Calculated properties

Compound  Symmetry  System  experiment  Functional  Remark  Formation energy [eV/atom]
CuBiSeTe  #166  ultrathin sheet, 1 layer thick  -  rev-vdW-DF2  -  -0.13
HHgOF  #31  -  -  r²SCAN  -  -1.09
PtCd2Ag2  #8  -  -  GGA-PBEsol  -  -0.14
Ta4WC5  #12  -  -  HSE  doubtful: it includes the strain energy of another functional's geometry  -0.54
rutile HfO2  P42/mnm  -  HfO2 (phase not stated): formation enthalpy = -271 kcal/mol, or -3.92 eV/atom (298 K)  GGA-PBEsol  -  -3.63
PtPd3Se8  C2/m  -  -  PET-MAD-S 1.6 (machine-learned potential)  doubtful: it includes the strain energy of another functional's geometry  -0.34
Y2Zn8InGa  Immm  -  -  rMS-RPBEl  doubtful: it includes the strain energy of another functional's geometry  -0.30
BaCaZn  #107  -  -  DFT-LDA  -  -0.07